Benchmark for Dy3Ru4Al12 (P63/mmc)

### Density
| source | value | notes |
|---|---|---|
| DFT-r2SCAN | 6.39 g/cm³ | calculated |
| expt. | 6.3 g/cm³ | Gd3Ru4Al12 type, single crystal, 298 K |